compound & case & functional & remark & log10(k$_{f}$/s⁻¹) at 200 °C & log10(k$_{f}$/s⁻¹) at 300 °C & log10(k$_{f}$/s⁻¹) at 400 °C \\
\hline
the reaction RuCl2(CO)2* → RuCl2(CO)* + CO* on Ru(0001) precovered with 5.9 Cl per nm² & 1.02 nm² cell & harmonic transition-state theory on optB88-vdW//rev-vdW-DF2 & the same calculation in rev-vdW-DF2 missed its lab check on clean surfaces' barriers; the barrier may be too high, as the path starts above the reactants' lowest state; the saddle has no imaginary mode on a rigid slab; the barrier may be too low, as DFT didn't follow the whole path; an earlier saddle may be higher & -0.1 & 2.1 & 3.6 \\